We ran HSE06 ΔSCF on r2SCAN+rVV10 geometries on a surface Zr atom (bonded to 6 O, and to C of the adsorbate; 1.1 Å below the adsorbate-free surface's top heavy atom) beside intact adsorbed CO on clean monoclinic ZrO2(-111) surface (coverage 0.75 per nm²) (remark: its lab check passed, but had no case like this; its calibration, in a metal, may not carry over; less sure for a transition metal in a compound) and found that its Zr 3d5/2 core-level binding energy (CLBE, from the surface's pre-adsorption vacuum level, aligned to one measured peak) is 186.97 eV.